Task: estimate the r2SCAN+rVV10 shifted to the HSE06 gap result for monoclinic CaGeBr4 in C2.
Answer: direct absorption edge (α = 1 μm⁻¹) 3.91 eV, calculated absorption edge offset above E_g 0.32 eV, direct absorption edge (α = 10 μm⁻¹) 4.31 eV, direct-transition absorption coefficient α(589 nm) 0.00 per μm and theoretical maximum power conversion efficiency of a 0.5 μm thick solar cell from direct absorption 0.1 %

Task: estimate the r2SCAN+U shifted to the HSE06 gap result for TlMnCr2O8 in C2/m.
Answer: direct absorption edge (α = 1 μm⁻¹) 2.78 eV, calculated absorption edge offset above E_g 0.15 eV, direct absorption edge (α = 10 μm⁻¹) 3.61 eV, direct-transition absorption coefficient α(589 nm) 0.00 per μm and theoretical maximum power conversion efficiency of a 0.5 μm thick solar cell from direct absorption 2.9 %

Task: estimate the r2SCAN shifted to the HSE06 gap result for rhombohedral Na2DyPuO6 in R3 (remark: 4f levels left out).
Answer: direct absorption edge (α = 1 μm⁻¹) 3.33 eV, calculated absorption edge offset above E_g 0.06 eV, direct absorption edge (α = 10 μm⁻¹) 3.40 eV, direct-transition absorption coefficient α(589 nm) 0.00 per μm and theoretical maximum power conversion efficiency of a 0.5 μm thick solar cell from direct absorption 2.0 %

Task: estimate the r2SCAN+rVV10 shifted to the HSE06 gap result for tetragonal (NH4)2CuBr4·2H2O in P42/mnm.
Answer: direct absorption edge (α = 1 μm⁻¹) 3.07 eV, calculated absorption edge offset above E_g 0.25 eV, direct absorption edge (α = 10 μm⁻¹) 3.49 eV, direct-transition absorption coefficient α(589 nm) 0.00 per μm and theoretical maximum power conversion efficiency of a 0.5 μm thick solar cell from direct absorption 3.4 %

Q: What does r2SCAN shifted to the HSE06 gap give for monoclinic Ba2Bi2Si4O13 in C2/c?
A: The direct absorption edge (α = 1 μm⁻¹) is 5.33 eV, the calculated absorption edge offset above E_g is 0.10 eV, the direct absorption edge (α = 10 μm⁻¹) is 5.44 eV, the direct-transition absorption coefficient α(589 nm) is 0.00 per μm and the theoretical maximum power conversion efficiency of a 0.5 μm thick solar cell from direct absorption is 0.0 %.

Task: estimate the r2SCAN+U shifted to the HSE06 gap result for triclinic SrV(BO3)2 in P-1.
Answer: direct absorption edge (α = 1 μm⁻¹) 3.17 eV, calculated absorption edge offset above E_g 0.24 eV, direct absorption edge (α = 10 μm⁻¹) 4.31 eV, direct-transition absorption coefficient α(589 nm) 0.00 per μm and theoretical maximum power conversion efficiency of a 0.5 μm thick solar cell from direct absorption 1.1 %

Q: What does r2SCAN shifted to the HSE06 gap + SOC give for monoclinic Pb3(PO4)2?
A: The direct absorption edge (α = 1 μm⁻¹) is 4.56 eV, the calculated absorption edge offset above E_g is 0.17 eV, the direct absorption edge (α = 10 μm⁻¹) is 5.17 eV, the direct-transition absorption coefficient α(589 nm) is 0.00 per μm and the theoretical maximum power conversion efficiency of a 0.5 μm thick solar cell from direct absorption is 0.0 %.

Task: estimate the r2SCAN shifted to the HSE06 gap result for rhombohedral K6PuO6 in R-3.
Answer: direct absorption edge (α = 1 μm⁻¹) 2.77 eV, calculated absorption edge offset above E_g 0.06 eV, direct absorption edge (α = 10 μm⁻¹) 4.20 eV, direct-transition absorption coefficient α(589 nm) 0.00 per μm and theoretical maximum power conversion efficiency of a 0.5 μm thick solar cell from direct absorption 1.5 %